Calculated properties

| Crystal | Space group | Case | experiment | Method | Remark | Result |
|---|---|---|---|---|---|---|
| Ca3Ag3As2P | P3 | - | - | PBE+D3 | doubtful: it includes the strain energy of another functional's geometry | formation enthalpy -0.87 eV per atom |
| Au | Fm-3m | - | shear modulus 27 GPa (polycrystal, pure, annealed), Young's modulus 78.5 GPa (fcc, hard-drawn metal), C11 192.44 GPa (single crystal, 296.5 K), C12 159 GPa (fcc), C44 43.6 GPa (fcc, single crystal) | PET-MAD-S 1.6 (machine-learned potential) | - | shear modulus (VRH average) 22.07 GPa; Young's modulus (Voigt–Reuss–Hill average) 62.33 GPa; elastic stiffness c11 140.4 GPa; elastic stiffness c12 106.7 GPa; elastic stiffness c44 26.44 GPa |
| MnCo3PbGe3 | R3 | - | - | MACE-MPA-0 (machine-learned potential) | - | shear modulus (VRH average) 36.75 GPa; Young's modulus (Voigt–Reuss–Hill average) 98.31 GPa; elastic stiffness c11 160.2 GPa; elastic stiffness c12 73.32 GPa; elastic stiffness c13 73.41 GPa; elastic stiffness c33 148.2 GPa |
| lead vanadium nitride (PbVN2) | R-3m | at 12 GPa | - | PBEsol | - | a 2.933 Å; c-axis lattice parameter 18.77 Å; crystal density 10.19 g/cm^3; mean nearest-neighbor separation 2.164 Å; shortest N nearest-neighbour distance 1.990 Å; maximum first-shell N–neighbour separation r_max 1.990 Å |